MnGaGe [I4/mmm]
functional: r2SCAN+rVV10
density of states within about 0.4 eV of the Fermi level: 0.484 states/eV per atom
spin polarisation near the Fermi level: -18.46 %
largest spin moment on one atom: 3.287 μB
observed: MnGaGe (Cu2Sb type, P4/nmm): ordered moment 1.66 μB (for Mn, M(I) site)

monoclinic Ta2WMo2Si3 [C2/c, no. 15], neutral tungsten-on-tantalum antisite defect, 32-atom simulation cell
functional: r2SCAN+D3(BJ)+SOC
density of states within about 0.4 eV of the Fermi level: 0.470 states/eV per atom

monoclinic La4BiAs2 [P21/m, no. 11], phosphorus replacing arsenic, on 1 of 8 sublattice sites
functional: r²SCAN
density of states within about 0.4 eV of the Fermi level: 0.742 states/eV per atom

orthorhombic Ti3NTe [Cmcm, no. 63], neutral missing titanium atom (site 1 of 2), 30-atom simulation cell
functional: r2SCAN+SOC
density of states within about 0.4 eV of the Fermi level: 0.677 states/eV per atom

MoSi2-type Ti2Pd, magnesium replacing palladium, on 1 of 9 sublattice sites
functional: r²SCAN
density of states within about 0.4 eV of the Fermi level: 0.725 states/eV per atom

tetragonal Ca2PdIn [P4/mmm, no. 123], neutral missing calcium atom, 32-atom simulation cell
functional: r2SCAN+SOC
density of states within about 0.4 eV of the Fermi level: 0.440 states/eV per atom

Mn5Si3-type Y5Si3, cadmium replacing silicon, on 1 of 18 sublattice sites
functional: HSE06
density of states within about 0.4 eV of the Fermi level: 0.472 states/eV per atom

trigonal LaPtSn [P31m, no. 157]
functional: LAK
density of states within about 0.4 eV of the Fermi level: 0.337 states/eV per atom

CoNiSi [Pnma]
functional: HSE06
density of states within about 0.4 eV of the Fermi level: 0.532 states/eV per atom

orthorhombic CaLa3Pt2 [Pmc21, no. 26]
functional: HSE06
density of states within about 0.4 eV of the Fermi level: 0.758 states/eV per atom

tetragonal YSc2Zn [P4/mmm, no. 123], nickel replacing zinc, on 1 of 8 sublattice sites
functional: HSE12
density of states within about 0.4 eV of the Fermi level: 0.703 states/eV per atom

orthorhombic MoRhP [Pnma, no. 62], neutral phosphorus-on-rhodium antisite defect, 24-atom simulation cell
functional: HSE06
density of states within about 0.4 eV of the Fermi level: 0.362 states/eV per atom

hexagonal Y3MnAl3Si2 [P-62m, no. 189]
functional: TM
remark: not the ground state
density of states within about 0.4 eV of the Fermi level: 0.465 states/eV per atom
spin polarisation near the Fermi level: -38.26 %
largest spin moment on one atom: 2.301 μB

MgAgCu [P4/nmm], Au substituting for Cu, 1 in 8
functional: LDA
density of states within about 0.4 eV of the Fermi level: 0.307 states/eV per atom

tetragonal Y2GaSi2 [P4/mbm, no. 127], neutral missing gallium atom, 30-atom simulation cell
functional: HSEsol
density of states within about 0.4 eV of the Fermi level: 0.296 states/eV per atom

Fe5Co3B8 [Pm], neutral B vacancy (site 6 of 8), 32-atom cell
functional: HSEsol
density of states within about 0.4 eV of the Fermi level: 0.254 states/eV per atom
spin polarisation near the Fermi level: -15.08 %
net spin moment of the cell: 29.22 μB
largest spin moment on one atom: 2.711 μB